[DFT-PBEsol] AlNb4C3 (space group P6_3/mmc, No. 194): Wulff-shape surface energy Σγ_hkl A_hkl/ΣA_hkl = 2.481 J/m2, largest {hkl} Wulff area fraction = 41 %, ECS flatness = 1, Wulff shape elongation = 1.09, particle sphericity from the Wulff construction = 0.93, formation energy at a particle size of 5 nm = -0.383 eV atom⁻¹
[r2SCAN+rVV10] InBi3S6 (space group P2_1/m, No. 11): crystal density = 6.12 g/cc, decomposition energy ΔE_d (compound minus competing phases) = 21 meV/atom, cohesion energy = 3.37 eV atom⁻¹
[DFT-r2SCAN] ordered Mg0.75Cd0.25S (010) (space group Pmn2_1, No. 31): E_surf = 0.55 J/m2
[DFT-r2SCAN] WGe2 (space group I4/mmm), (001) surface, slab: large: r2SCAN E_ad(H2O) = -0.25 eV, r2SCAN E_ad(NH3) = -0.63 eV, ΔE_ad(H2O) − ΔE_ad(NH3) from DFT with r²SCAN = 0.379 eV
[DFT-r2SCAN] Ni16Hf6Si7 (111) (space group Fm-3m, No. 225), spin polarization neglected: E_surf = 2.52 J/m2
[DFT-r2SCAN] Al2AuTi (space group P4/mmm, No. 123): crystal density = 7.72 g/cc, decomposition energy ΔE_d (compound minus competing phases) = 154 meV/atom, cohesion energy = 4.21 eV atom⁻¹, DOS at E_F = 0.60 per eV per atom
[r2SCAN+rVV10] Sc7Ag2Te2 (space group Imm2), elements: metals: lowest antisite pair formation energy = 1.10 eV
[DFT-r2SCAN] Ti3InO (space group Cmcm) (remark: the magnetic order is undecided): maximum local moment m_max = 0.18 Bohr magnetons, μ_0M_s = 0.00 T, magnitude of the spin polarisation P at the Fermi energy = 0.00 %, magnetic energy difference ΔE = E_other − E_FM (lowest-energy other order) = -1 meV per magnetic atom
[DFT-r2SCAN] LaLu8Y7O32 (space group Cm, No. 8): magnetic moment = 0.00 Bohr magnetons per atom
[DFT-r2SCAN] WCrO4 (space group Cmmm, No. 65): bulk modulus K = 246 GPa
[DFT-r2SCAN] SnNbP3O12 (10-14) (space group R3c, No. 161) (remark: may be polar): E_surf = 1.33 J/m2
[DFT-r2SCAN] RbP3O8 (space group P-3, No. 147): formation enthalpy = -2.25 eV atom⁻¹